cubic InCoFeV (F-43m, no. 216); DFT-LDA (remark: not the ground state); density of states within about 0.2 eV of the Fermi level: 1.005 states/eV per atom; mean Fermi velocity: 1.332 10⁵ m/s; spin polarisation near the Fermi level: 60.11 %; largest spin moment on one atom: 0.520 μB
LuHfN (P-6m2); r2SCAN+SOC; density of states within about 0.2 eV of the Fermi level: 0.364 states/eV per atom
rhombohedral CoRu4Mo (R3, no. 146), +1.6% biaxial strain parallel to (0001), zero out-of-plane strain; DFT-LDA; density of states within about 0.2 eV of the Fermi level: 1.241 states/eV per atom
ZrRhAl2 (P4/mmm); SCAN+rVV10; density of states within about 0.2 eV of the Fermi level: 0.586 states/eV per atom; mean Fermi velocity: 4.557 10⁵ m/s
tetragonal Ru5NiCo2 (I4/mmm, no. 139); MS0; density of states within about 0.2 eV of the Fermi level: 1.062 states/eV per atom; spin polarisation near the Fermi level: -7.72 %; largest spin moment on one atom: 1.415 μB
orthorhombic Sn2Zn2Mg4CaSr (Amm2, no. 38); DFT-LDA; density of states within about 0.2 eV of the Fermi level: 0.397 states/eV per atom
monoclinic InPdSr (C2/m, no. 12); HISS; density of states within about 0.2 eV of the Fermi level: 0.483 states/eV per atom
tetragonal Al2Ni3AgHf2 (P-4m2, no. 115); hybrid DFT (HSE06); density of states within about 0.2 eV of the Fermi level: 0.477 states/eV per atom
hexagonal ScHf2N (P63/mmc, no. 194), uniaxial strain ε = -1.2% along [11-20]; r2SCAN+SOC; density of states within about 0.2 eV of the Fermi level: 0.783 states/eV per atom
tetragonal VTaSi2Sb2 (P4mm, no. 99); MN12-SX; density of states within about 0.2 eV of the Fermi level: 0.102 states/eV per atom
Mo3Ni (Pm-3n); DFT (r2SCAN); density of states within about 0.2 eV of the Fermi level: 1.042 states/eV per atom
tetragonal CuRu2W (P4/mmm, no. 123); DFT-LDA; density of states within about 0.2 eV of the Fermi level: 1.153 states/eV per atom; mean Fermi velocity: 3.886 10⁵ m/s
hexagonal Ag4PdSr (P-6m2, no. 187); hybrid DFT (HSE06); density of states within about 0.2 eV of the Fermi level: 0.268 states/eV per atom; shear modulus (Hill average): 31.26 GPa; Young's modulus (Hill average): 81.51 GPa; elastic constant C11: 106.2 GPa; elastic constant C12: 47.66 GPa; elastic constant C13: 45.03 GPa
tetragonal TlNi2Pd (P4/mmm, no. 123); BLYP; density of states within about 0.2 eV of the Fermi level: 1.123 states/eV per atom; mean Fermi velocity: 2.116 10⁵ m/s; spin polarisation near the Fermi level: -58.44 %; largest spin moment on one atom: 0.338 μB
tetragonal Ti3C2N (I4/mmm, no. 139), constrained to the Zr3C2N lattice; DFT (PBEsol); density of states within about 0.2 eV of the Fermi level: 0.360 states/eV per atom; Drude plasma energy (mean over directions): 4.332 eV; Drude plasma energy (in the basal plane): 4.296 eV; Drude plasma energy (along c): 4.402 eV; resistivity times mean free path, ρλ (mean over directions): 13.69 10⁻¹⁶ Ω m²; resistivity times mean free path, ρλ (in the basal plane): 13.74 10⁻¹⁶ Ω m²
orthorhombic IrTa (Pnma, no. 62); rSCAN (remark: doubtful: it relaxed to a cell whose proportions differ from the given one's by over 8%); density of states within about 0.2 eV of the Fermi level: 0.434 states/eV per atom; energy relative to the P4/mmm structure: -0.10 meV/atom